Computed values

Ti<sub>6</sub>GaN (R-3) by r²SCAN → calculated bandgap energy 0.00 eV
Ga<sub>4</sub>TiO<sub>8</sub> (C2/m) by r²SCAN → cell volume per atom 11.2 A^3/atom